First-principles data

Task: estimate the MACE-MPA-0 (machine-learned potential) result for tetragonal MoTi4C4 [I4/m] (remark: without LO-TO splitting).
Answer: highest Γ-point phonon frequency 688 cm⁻¹

Q: What does EAM (force field) give for tetragonal NiPt2Fe [I-4m2] (remark: without LO-TO splitting)?
A: The highest Γ-point phonon frequency is 229 cm⁻¹.

Task: estimate the MACE-MPA-0 (machine-learned potential) result for NbNiSi2 [P4/nmm] (remark: without LO-TO splitting).
Answer: highest Γ-point phonon frequency 361 cm⁻¹

Q: What does DFT-PBEsol give for tetragonal Zn5SeTe4 [I-4m2] (remark: without LO-TO splitting)?
A: The highest Γ-point phonon frequency is 210 cm⁻¹.

Task: estimate the PET-MAD-S 1.6 (machine-learned potential) result for orthorhombic Ag3CaSr [Cmcm] (remark: without LO-TO splitting).
Answer: highest Γ-point phonon frequency 178 cm⁻¹

Q: What does SevenNet-0 (machine-learned potential) give for tetragonal CuPtCo [P4mm] (remark: without LO-TO splitting)?
A: The highest Γ-point phonon frequency is 236 cm⁻¹.

Q: What does DFT-PBEsol give for tetragonal Cu2BeBr4 [I-42m] (remark: without LO-TO splitting)?
A: The highest Γ-point phonon frequency is 478 cm⁻¹.

Task: estimate the DFT-PBEsol result for cubic AlCuIrNb [F-43m] (remark: without LO-TO splitting).
Answer: highest Γ-point phonon frequency 284 cm⁻¹

Q: What does DFT-PBEsol give for orthorhombic Ti3Ge [Cmcm] (remark: without LO-TO splitting)?
A: The highest Γ-point phonon frequency is 290 cm⁻¹.

Q: What does DFT-PBEsol give for MgTi2Ir2 [P4/mbm] (remark: without LO-TO splitting)?
A: The highest Γ-point phonon frequency is 332 cm⁻¹.

Q: What does DFT-PBEsol give for monoclinic InPdBa [C2/m] (remark: without LO-TO splitting)?
A: The highest Γ-point phonon frequency is 180 cm⁻¹.

Task: estimate the SevenNet-l3i5 (machine-learned potential) result for hexagonal CuNi2Ru [P-6m2] (remark: without LO-TO splitting).
Answer: highest Γ-point phonon frequency 265 cm⁻¹

Q: What does PET-MAD-S 1.6 (machine-learned potential) give for Ta4InSe4S4 [F-43m] (remark: without LO-TO splitting)?
A: The highest Γ-point phonon frequency is 363 cm⁻¹.

Q: What does MACE-MPA-0 (machine-learned potential) give for orthorhombic MgBa3Ge2 [Ibam] (remark: without LO-TO splitting)?
A: The highest Γ-point phonon frequency is 195 cm⁻¹.

Q: What does DFT-PBEsol give for orthorhombic Co5Ta [Cmmm] (remark: without LO-TO splitting)?
A: The highest Γ-point phonon frequency is 284 cm⁻¹.

Task: estimate the MACE-MPA-0 (machine-learned potential) result for Ru3RhAl4 [P4/mmm] (remark: without LO-TO splitting).
Answer: highest Γ-point phonon frequency 342 cm⁻¹